{"compound": "Ag2SeS3", "space_group": "Cc", "method": "r2SCAN", "elastic constant (C44) [GPa]": 10.2, "elastic constant (C55) [GPa]": 9.1, "elastic constant (C66) [GPa]": 16.1, "elastic constant (C15) [GPa]": 3.9, "elastic constant (C25) [GPa]": -4.8, "elastic constant (C35) [GPa]": -6.6}
{"compound": "Cu2 Ga4 Y3", "space_group": "C2/m", "method": "r2SCAN", "elastic constant (C46) [GPa]": -2.6}
{"compound": "Gd1 Na1 O4 Ti1", "space_group": "Pbcm", "method": "HSE06", "computed band gap [eV]": 4.23}
{"compound": "LaIrI", "space_group": "P-3m1", "method": "r2SCAN+rVV10", "electrons per atom (filled shells, I 5p)": 5.3, "band centre from the Fermi level (filled shells, I 5p) [eV]": -3.41}
{"compound": "Au1 Zn2", "space_group": "Cmcm", "method": "r2SCAN", "volume [Å³ per atom]": 15.2}
{"compound": "B1 Cl2 H4 K1 Zn1", "space_group": "P2_1/m", "method": "HSE06", "computed least direct gap [eV]": 6.50, "computed band gap with spin-orbit coupling [eV]": 6.48}
{"compound": "MoGa12", "space_group": "Im-3m", "method": "r2SCAN", "remark": "metallic, and in good metals electrons carry most of the heat", "bulk over shear modulus": 1.45, "longitudinal sound speed [km/s]": 4.92, "transverse sound speed [km/s]": 2.95, "mean sound speed [km/s]": 3.26, "Debye temperature [K]": 372, "minimum lattice thermal conductivity [W/(m K)]": 0.88}
{"compound": "Ir1 La6 Pt2 Rh1", "space_group": "R3", "method": "r2SCAN", "colour CIELAB (L*)": 73, "colour CIELAB (a*)": 3, "colour CIELAB (b*)": 5, "colour CIELAB (C*)": 6}
{"compound": "Mg1 Sn1 Zr2", "space_group": "I4/mmm", "method": "r2SCAN", "volume [Å³ per atom]": 21.7}
{"compound": "La3Mg3Al8", "space_group": "Immm", "method": "r2SCAN", "interband ε2 (3 eV)": 16, "interband ε2 (5 eV)": 6.0}
{"compound": "Y2NiCu3", "space_group": "Pmm2", "method": "r2SCAN", "formation energy [eV per atom]": -0.26}
{"compound": "natrolite (Na2Al2Si3O10·2H2O)", "method": "HSE06", "computed least direct gap [eV]": 6.41, "computed band gap with spin-orbit coupling [eV]": 6.41}
{"compound": "ScAu3Al7", "space_group": "R-3c", "method": "r2SCAN", "interband ε2 (0.5 eV)": 19, "interband ε2 (0.75 eV)": 23, "interband ε2 (1 eV)": 31, "interband ε2 (1.25 eV)": 29, "interband ε2 (1.5 eV)": 29, "interband ε2 (2 eV)": 27}
{"compound": "Mo1 V10", "space_group": "C2/m", "method": "r2SCAN", "plasma frequency [eV]": 3.23, "rms Fermi velocity [×10⁵ m/s]": 2.03, "resistivity times mean free path [×10⁻¹⁶ Ω m²]": 11.0, "lowest plasma frequency [eV]": 3.03, "highest plasma frequency [eV]": 3.57, "resistivity times mean free path along best axis [×10⁻¹⁶ Ω m²]": 9.54}
{"compound": "Al4 Ca2 Pt3 Rh1", "space_group": "P-4m2", "method": "r2SCAN", "nearest neighbours (Pt–Al) [Å]": 2.47, "nearest neighbours (Rh–Al) [Å]": 2.47, "nearest neighbours (Ca–Al) [Å]": 3.24}
{"compound": "RbPbBi", "space_group": "Imm2", "method": "r2SCAN+rVV10", "interband ε2 (0.5 eV)": 6.3, "interband ε2 (0.75 eV)": 10, "interband ε2 (1 eV)": 28, "interband ε2 (1.25 eV)": 60, "interband ε2 (1.5 eV)": 36, "interband ε2 (2 eV)": 13}